| Formula | Symmetry | Case | Functional | Remark | Ti 2p core-level shift with respect to Ti_Hf in the 0 charge state [eV] | Initial-state Ti 2p binding-energy shift with respect to the Ti_Hf defect with charge 0 [eV] | Ti 2p XPS shift due to final-state effects (referenced to titanium substituting for hafnium in the 0 charge state) [eV] |
|---|---|---|---|---|---|---|---|
| tetragonal Hf1 O4 Si1 | #141 | nearest-neighbor Ti_{Hf}–Si_{Hf} pair, charge 0, atom: Ti with 8 O at 1.86 to 2.69 Å, part of the defect | r²SCAN ΔSCF | such values missed their lab check, which had only other elements | -0.24 | -0.38 | 0.14 |
| HfZrO4 | Pc | Al on Hf's site next to Ti on Hf's site, polar orthorhombic phase, Hf and Zr in alternate (001) planes, charge -1, atom: Ti with 7 O at 1.88 to 2.60 Å, part of the defect | r²SCAN ΔSCF | such values missed their lab check, which had only other elements | -0.38 | -0.50 | 0.12 |